{"formula": "Zn₂SnO₄ (P₄₁₂₂) doped to 1.5×10²¹ cm⁻³ with Mo on the Zn sublattice (6.25% of sites)", "case": "periodic array of neutral dopants, site beside 6 O, at the undoped r2SCAN lattice, no spin-orbit coupling", "xc": "LAK on r2SCAN geometries", "remark": "not checked against measurements", "calculated mean energy of the majority-spin Mo d level in the gap (above the valence band edge) [eV]": 1.77, "calculated bottom of the majority-spin Mo d level in the gap (above the valence band edge) [eV]": 1.58, "calculated top of the majority-spin Mo d level in the gap (above the valence band edge) [eV]": 1.91, "filling of the majority-spin Mo d level in the gap [%]": 100, "share on Mo of the majority-spin Mo d level in the gap [%]": 78}
{"formula": "amorphous phase of In-Ga-Zn-O with 10:1:1 cation stoichiometry", "case": "O atom (bonded to 3 In; to 4 In without the defect; 2.92 Å from the defect) at interstitial H (charge +1; as a hydroxyl; nearest metals In at 2.8 Å, In at 2.9 Å, In at 2.9 Å, In at 3.0 Å and In at 3.0 Å)", "xc": "LAK on r2SCAN geometries", "remark": "such values missed their lab check; a learned potential made the glass; includes a lasting rearrangement of the glass", "quadrupole coupling C_Q of ¹⁷O [MHz]": 4.95}
{"formula": "the reaction Mo((CH3)3CNH)((CH3)3CN)(NH)* → Mo((CH3)3CNH)((CH3)3CN)N* + H* on Mo/N-terminated β-Mo2N(001)", "xc": "harmonic transition-state theory on r2SCAN+rVV10//rev-vdW-DF2", "remark": "the same calculation in rev-vdW-DF2 missed its lab check on barriers", "log10 of the forward rate constant in s⁻¹ (200 °C)": 5.1, "log10 of the forward rate constant in s⁻¹ (300 °C)": 6.5, "log10 of the forward rate constant in s⁻¹ (400 °C)": 7.5, "log10 of the backward rate constant in s⁻¹ (300 °C, per site at unit coverages)": 3.9}
{"formula": "HfZrO4", "sg": "Pc", "case": "Sr on Hf's site next to interstitial H, polar orthorhombic phase, Hf and Zr in alternate (001) planes, charge 0, spin 1/2, about C1 symmetry, nucleus: Sr with 8 O at 2.30 to 3.03 Å and 1 H at 2.81 Å, part of the defect, 2.32 Å from the atom with the most spin", "xc": "PBEsol on HSE06 geometries", "remark": "this charge is never the stable one; the isotropic part lacks core polarization", "isotropic ⁸⁷Sr hyperfine coupling a [MHz]": -15.1, "axial ⁸⁷Sr hyperfine coupling b (A∥ = a + 2b) [MHz]": -7.25}
{"formula": "reaction Ti(N(CH3)2)3(Cp)* → Ti(N(CH3)2)3* + (Cp)* on N/Ti-terminated TiN(100)", "xc": "r2SCAN+rVV10//rev-vdW-DF2", "remark": "this method puts whole depositions too far uphill", "reaction energy (each species adsorbed separately) [eV]": -1.02}
{"formula": "silanol-terminated SiO₂(101) in the α-cristobalite structure, α_OH = 4.9 OH/nm² (single silanols only)", "case": "reaction O-Co(iPr-amd)* + N2H4 → O-Co(NHNH2)* + HiPr-amd (co-reactant's ligand exchange; following O-H* + Co(iPr-amd)2 → O-Co(iPr-amd)* + HiPr-amd; the grafted Co is bonded to one O and one OH of the surface; iPr-amd = N,N'-diisopropylacetamidinato), 1.63 nm² cell", "xc": "transition-state theory on rev-vdW-DF2//r2SCAN+rVV10", "remark": "r2SCAN+rVV10 missed its lab check on barriers; the products lie above the transition state; the reference surface isn't in its lowest form; the reference surface relaxed to a lower form", "log10 of the rate constant of crossing the barrier in s⁻¹ (from the adsorbed state, 100 °C)": 10.1, "log10 of the rate constant of crossing the barrier in s⁻¹ (from the adsorbed state, 200 °C)": 10.7, "log10 of the rate constant of crossing the barrier in s⁻¹ (from the adsorbed state, 300 °C)": 11.0, "log10 of the rate constant of crossing the barrier in s⁻¹ (from the adsorbed state, 400 °C)": 11.3}
{"formula": "beta-silicon carbide", "case": "Au substitutional on Si, 3C polytype, charge +2, spin 1/2, about C3v symmetry, nucleus: Au with 4 C at 2.09 to 2.10 Å, part of the defect, 2.1 Å from the atom with the most spin", "xc": "DFT-HSE06", "net spin on the atom (in its Voronoi cell) [electrons]": 0.173, "net s spin on the atom (in its PAW sphere) [electrons]": -0.007, "net p spin on the atom (in its PAW sphere) [electrons]": 0.094, "net d spin on the atom (in its PAW sphere) [electrons]": 0.083}
{"formula": "reaction [Ta(C₂H₃O₂)(OH)₅]⁻(aq) ⇌ [TaO(C₂H₃O₂)(OH)₄]²⁻(aq) + H⁺(aq)", "case": "ligand, in any protonation state: acetate", "xc": "LC-ωPBE-D3(BJ)/SMD//B3LYP-D4 with no outer waters and a literature proton hydration energy", "remark": "the same calculation in ωB97M-V/SMD missed its lab check; the method's mean absolute error on like measurements is 4.1 log units", "pKa at 25 °C": 11.7}